formula, space group, case, method, decrease in step formation energy per step period upon structural relaxation [meV], number of extra broken bonds per step period relative to the terraces (2.98 Å cutoff), repeat distance along the step [Å], h_step [Å]
NiAl, Pm-3m, "[001] step on the (110) surface, unreconstructed, one layer high, from the vicinal (320) surface with terraces 10.1 Å wide, lowest-energy edge termination in PBEsol at midway chemical potentials, whose least coordinated atom is Al with 8 neighbours, with 0.5 more Al atoms per period than the crystal and its terraces would have", GGA-PBEsol, 61, 2, 2.86, 2.02